When orthorhombic CaSnSr (No. 62) is calculated with r2SCAN+rVV10, the density ρ is 3.95 g/cm^3, the E_hull (compound itself excluded from the hull) is -36 meV per atom and the crystal binding energy relative to isolated atoms is 3.35 eV atom⁻¹.
We ran HSE on Gd5Au2Te (I4/mcm) and found that its calculated band gap Eg is 0.00 eV.
When Li2MgZnN2 (R3m) is calculated with the RPA on the volume (on r2SCAN's orbitals), the V_RPA is 9.93 Å^3/atom.
We ran r²SCAN on LaMn2Si2 (I4/mmm) and found that its density ρ is 5.47 g/cm^3, its E_hull (compound itself excluded from the hull) is -81 meV per atom, its crystal binding energy relative to isolated atoms is 4.58 eV atom⁻¹ and its N(EF) is 0.58 per eV per atom.
When tetragonal Si2Ta3 (No. 127) is calculated with r²SCAN, the shear modulus is 130 GPa and the Young's modulus E is 327 GPa.
When a tetragonal CrRhTi2(101) slab (No. 123) is calculated with r²SCAN, the workfunction is 3.80 eV.
We ran r²SCAN on monoclinic AuBaO2 (No. 12) and found that its ΔEf is -1.63 eV atom⁻¹.
When orthorhombic terbium chromite (TbCrO3) (No. 62) is calculated with r²SCAN, the density ρ is 7.84 g/cm^3 and the E_hull (compound itself excluded from the hull) is -76 meV per atom.
We ran r2SCAN+DMFT at 600 K with a fixed double counting, paramagnetic on orthorhombic Co3Ga2Sn2 (No. 71) (double counting: fixed, bands: r2scan, kelvin: 600) and found that its calculated paramagnetic-phase band gap from dynamical mean-field theory is 0.0 eV, its maximum single-axis long-lived local moment of the paramagnetic phase from DMFT is 0.28 μB and its max. local √⟨m_z²⟩ (DMFT) is 1.37 μB.
We ran r²SCAN on a hexagonal Ag2Nb(11-22) slab (No. 191) and found that its surface energy γ is 1.62 J/m².
We ran G0W0 with the Bethe-Salpeter equation (from r2SCAN) on cubic LiO2Rh and found that its calculated optical energy gap from BSE on top of G0W0 is 2.41 eV, its lowest G₀W₀-BSE excitation energy at Q = 0 is 2.41 eV and its calculated Eb of the optical-gap exciton is 0.80 eV.
When tetragonal C4Ta3Zr (No. 139) is calculated with r²SCAN, the incompressibility is 312 GPa.